First-principles data

crystal	space group	theory	remark	result
PtC10N2H10Cl2	P-1	r2SCAN + SOC	-	r2SCAN gap with the coupling 2.37 eV
Rh5VTi6	Cmmm	r²SCAN	-	field gradient Vzz (V) 0.11 ×10²¹ V/m²; field gradient's asymmetry (V) 0.80; quadrupole coupling size (V) 0.137 MHz; highest NQR line (V) 0.027 MHz
Al9Co2Y	P6/mmm	r²SCAN	-	mean Bader basin volume (Y) 19.5 Å³; mean Bader basin volume (Co) 33.9 Å³; mean Bader basin volume (Al) 12.6 Å³
InAsSe3S	P1	r2SCAN+rVV10	-	shear modulus 11.7 GPa; Young's modulus 30.0 GPa; Poisson ratio 0.28; density 4.56 g/cm³; hydrostatic bulk modulus 21.8 GPa; universal anisotropy index 2.6
AgIr2La4	R-3m	r2SCAN+rVV10	-	colour CIELAB (L*) 73; colour CIELAB (a*) 6; colour CIELAB (b*) 9; colour CIELAB (C*) 11
PtBiSr2O6	C2/m	r²SCAN	-	electron effective mass 12.00 m_e
GaMn4Hf	F-43m	r²SCAN	-	log moment slope with log volume 1.99; hydrostatic bulk modulus 77.7 GPa
Co2Rb3Br8	R-3m	HSE06	-	theoretical gap of one spin 3.98 eV
AlNiCo3Ge3	R3	r²SCAN	-	states at the Fermi level per eV per atom of its element (Co 3d) 0.30; states at the Fermi level per eV per atom of its element (Ni 3d) 0.14; states at the Fermi level per eV per atom of its element (Al 3p) 0.035; states at the Fermi level per eV per atom of its element (Ge 4s) 0.007; states at the Fermi level per eV per atom of its element (Ge 4p) 0.046
MoCrGaC	P-6m2	r²SCAN	-	bulk modulus 180 GPa
SrZrO3 (strontium zirconium oxide)	Pnma	r2SCAN shifted to the HSE06 gap	-	onset of direct absorption at 1 per μm 5.49 eV; theoretical onset above band gap 0.18 eV; onset of direct absorption at 10 per μm 5.78 eV; direct absorption at 589 nm 0.00 per μm; efficiency of an ideal solar cell 0.5 μm thick by direct absorption 0.0 %
Ba3ZrNb4O15	P4bm	r²SCAN	-	density 5.67 g/cm³
Sr2Pd2Pb	C2/c	r²SCAN	-	width of hyperbolic range 0.00 eV; mean interband ε2 from 800 to 2500 nm 28
OsTa2B2	P4/mnc	r²SCAN	metallic, and in good metals electrons carry most of the heat	bulk over shear modulus 1.78; longitudinal sound speed 5.92 km/s; transverse sound speed 3.36 km/s; mean sound speed 3.73 km/s; Debye temperature 488 K; minimum lattice thermal conductivity 1.4 W/(m K)
AlBiGeO5	Pbam	r²SCAN	-	bulk modulus 178 GPa
Fe2Mn	I4_1/amd	r²SCAN	-	largest spin moment within a sphere 3.49 μB; best other order less best altermagnet -82 meV per magnetic atom
GaRh4Mn3	I4/mmm	r²SCAN	-	resistivity times mean free path along worst axis 16.4 ×10⁻¹⁶ Ω m²
CaTiS3	P1	r2SCAN shifted to the HSE06 gap	-	theoretical onset above band gap 0.11 eV; onset of direct absorption at 10 per μm 2.10 eV; direct absorption at 589 nm 10 per μm; efficiency of an ideal solar cell 0.5 μm thick by direct absorption 24.4 %
SnTiRu2	P4/mmm	r²SCAN	-	states at the Fermi level per eV per atom of its element (Ru 4d) 0.011; states at the Fermi level per eV per atom of its element (Ti 3d) 0.048; states at the Fermi level per eV per atom of its element (Sn 5s) 0.00; states at the Fermi level per eV per atom of its element (Sn 5p) 0.001
CeCo9Ge4	I4/mcm	r²SCAN	-	density 8.63 g/cm³
Sn2In3Ag4	C2/m	r²SCAN	-	interband ε2 (0.5 eV) 107; interband ε2 (0.75 eV) 79; interband ε2 (1 eV) 57; interband ε2 (1.25 eV) 35; interband ε2 (1.5 eV) 27; interband ε2 (2 eV) 18
Ta3PdS6	P6_3/mcm	r²SCAN	-	volume 18.3 Å³/atom
C8H8Cl2CuNO2	P-1	HSE06	-	theoretical band gap 2.74 eV
Au3Ge2Sb2	P-1	r²SCAN	-	colour CIELAB (L*) 92; colour CIELAB (a*) 0.00; colour CIELAB (b*) 0.00; colour CIELAB (C*) 1
Ga2Ag5	C2/c	r²SCAN	-	field gradient Vzz (Ga) -2.07 ×10²¹ V/m²; field gradient's asymmetry (Ga) 0.57; quadrupole coupling size (Ga) 8.57 MHz; highest NQR line (Ga) 4.51 MHz
BiCa4S2	Cmcm	HSE06	-	theoretical least direct gap 0.88 eV; theoretical band gap with spin-orbit coupling 0.57 eV
CaCrF6	Fm-3m	r2SCAN+U	-	field gradient Vzz (Ca) 0.045 ×10²¹ V/m²; field gradient's asymmetry (Ca) 0.00; quadrupole coupling size (Ca) 0.044 MHz; highest NQR line (Ca) 0.009 MHz; field gradient Vzz (Cr) 10.8 ×10²¹ V/m²; field gradient's asymmetry (Cr) 0.00
AgLiC2	P-6m2	r²SCAN	-	electron density of states mass 0.80 m_e; effective density of conduction states at 300 K 1.8e+19 per cm³; distance to the next conduction band 3.20 eV; hole mass 1.3 m_e; hole density of states mass 2.1 m_e; effective density of valence states at 300 K 7.9e+19 per cm³
PdNi2Te6	P-31m	r2SCAN+rVV10	-	nearest neighbours (Ni–Te) 2.59 Å; nearest neighbours (Pd–Te) 2.70 Å
BiNaGe2Cl8	P-1	HSE06	-	theoretical least direct gap 3.70 eV; theoretical band gap with spin-orbit coupling 2.58 eV; theoretical least direct gap with spin-orbit coupling 2.84 eV
InMoNb14	P4/mmm	r²SCAN	-	volume 18.1 Å³/atom
C14H14ClNO6	P-1	r2SCAN+rVV10 shifted to the HSE06 gap	-	refractive index at long wavelengths 1.77; electronic permittivity 3.14; refractive index at 589 nm 1.83; birefringence at long wavelengths 0.427; birefringence at 589 nm 0.512; Abbe number 17